Simulation summary

Crystal	Space group	System	Method	Lattice constant a [Å]	c lattice constant [Å]	Theoretical density [g/cm3]	avg. NN distance rNN [Å]	d_min(Ag–first shell) [Å]	Longest Ag–neighbour distance in the first coordination sphere [Å]
AgCd2GaTe4	I-42m	biaxially strained by +1% in the (001) plane	HSE06	6.541	12.47	5.684	2.719	2.837	2.837